Simulation summary

Task: estimate the r2SCAN result for Cl bound to the N vacancy in MoN (space group Pnma) (Cl next to 6 Mo and 7 N).
Answer: Cl LVM energy (lowest of 3 modes, fixed host) 43 meV, Cl vibrational energy ħω (middle of three modes, frozen host lattice) 49 meV and highest of the three localised-mode energies of chlorine (frozen host) 50 meV

Task: estimate the r2SCAN result for diffusion of interstitial Cl in Ti₂AlC (space group P6₃/mmc) (at the highest saddle for diffusion in three dimensions, Cl next to 3 Ti and 3 Al, host C displaced off the lattice sites).
Answer: lower Cl vibrational frequency ħω normal to the jump path in a rigid host lattice 50 meV and ħω of Cl (stiffer of two modes perpendicular to the path, fixed host) 50 meV

Task: estimate the r2SCAN result for diffusion of interstitial Cl in VN (space group P6̄m2) (at rest Cl takes a site of N and pushes that atom out, at the highest saddle for diffusion in three dimensions, Cl next to 3 N and 4 V).
Answer: lower Cl vibrational frequency ħω normal to the jump path in a rigid host lattice 55 meV and ħω of Cl (stiffer of two modes perpendicular to the path, fixed host) 77 meV